Computed values

GGA-PBEsol gives the vacancy-nitrogen pair (v_{Al}–N_{i}) in Al5Mo [R-3c] (vacancy on the 12c Al site, in a hole beside the vacant site) (remark: not checked against measurements; probably only metastable against splitting into two defects) a formation energy relative to that of N's most stable site (extreme Al-rich limit, where a native defect costs no energy) of 1.64 eV, a formation energy relative to that of N's most stable site (extreme Mo-rich limit, where a native defect costs no energy) of 1.13 eV and a formation energy relative to that of N's most stable site (chemical potentials midway between their two extremes) of 1.38 eV. GGA-PBEsol gives interstitial N next to a vacancy of Sc in Al3Sc [Pm-3m] (remark: not checked against measurements) a formation energy relative to that of N's most stable site (extreme Al-rich limit, where a native defect costs no energy) of 0.00 eV, a formation energy relative to that of N's most stable site (extreme Sc-rich limit, where a native defect costs no energy) of 2.39 eV and a formation energy relative to that of N's most stable site (chemical potentials midway between their two extremes) of 1.12 eV. r²SCAN predicts that off-center N_Si in zirconium disilicide [Cmcm] (Wyckoff 4c site of Si, shortest interatomic distance 2.60 Å (to Si)) (remark: not checked against measurements) has a formation energy relative to that of N's most stable site (extreme Zr-rich limit, where a native defect costs no energy) of 0.92 eV, a formation energy relative to that of N's most stable site (extreme Si-rich limit, where a native defect costs no energy) of 3.07 eV and a formation energy relative to that of N's most stable site (chemical potentials midway between their two extremes) of 0.92 eV. GGA-PBEsol predicts that the vacancy-nitrogen pair (v_{Hf}–N_{i}) in HfAl [Cmcm] (remark: not checked against measurements; a lower pair with a displaced host atom isn't counted; only metastable, as the same atoms are lower as a pair) has a formation energy relative to that of N's most stable site (extreme Hf-rich limit, where a native defect costs no energy) of 3.62 eV, a formation energy relative to that of N's most stable site (extreme Al-rich limit, where a native defect costs no energy) of 2.46 eV and a formation energy relative to that of N's most stable site (chemical potentials midway between their two extremes) of 3.04 eV. r²SCAN predicts that the vacancy-nitrogen pair (v_{Ni}–N_{i}) in Ni5Al3 [Cmmm] (V_Ni on the 2a site, axes chosen with a < b) (remark: not checked against measurements) has a formation energy relative to that of N's most stable site (extreme Ni-rich limit, where a native defect costs no energy) of 1.02 eV, a formation energy relative to that of N's most stable site (extreme Al-rich limit, where a native defect costs no energy) of 0.69 eV and a formation energy relative to that of N's most stable site (chemical potentials midway between their two extremes) of 0.85 eV. GGA-PBEsol gives the vacancy-nitrogen pair (v_{Al}–N_{i}) in PdAl [P2_13] (remark: not checked against measurements) a formation energy relative to that of N's most stable site (extreme Pd-rich limit, where a native defect costs no energy) of 0.59 eV, a formation energy relative to that of N's most stable site (extreme Al-rich limit, where a native defect costs no energy) of 2.43 eV and a formation energy relative to that of N's most stable site (chemical potentials midway between their two extremes) of 1.39 eV.